First-principles data

Crystal  Symmetry  Case  Method  Remark  Calculated E_gap [eV]  lab value
La3SbBiAs  C2/c  at 1 gigapascals  HISS+SOC  -  0.00  -
W3MoSe8  P-6m2  lattice parameters set to W3MoS8 values  HSE06  -  1.13  -
Na2SrPbCl6  R3  -  HSE06  -  5.38  -
lanthanum dititanate  C2/m  -  r2SCAN  -  4.55  La2Ti2O7 (monoclinic perovskite, P21): band gap 3.8 eV
InAlN2  R-3m  -  HSE06  -  3.11  Al0.5In0.5N (alloy, wurtzite, P63mc): optical gap 2.56 eV (film, sputtered on sapphire, degenerate n-type 10^20-10^21 cm-3, Burstein-Moss shifted)
Pd3FeAg2  P4/mmm  -  HSE12  doubtful: it relaxed to a cell whose proportions differ from the given one's by over 8%  0.00  -
V2Nb2CN3  Amm2  -  HISS  -  0.00  -
LaTeF  P6_3/mmc  -  r2SCAN0  -  2.59  -